Task: estimate the DFT (r2SCAN) result for ordered In₀.₅Ga₀.₅Bi (C2/m) ((001) biaxial strain, ε = +2.4%).
Answer: calculated band gap 0.00 eV

Task: estimate the PET-OMAD-S (machine-learned potential) result for SnGe3C6 (I-4m2).
Answer: volume 11.3 Å³/atom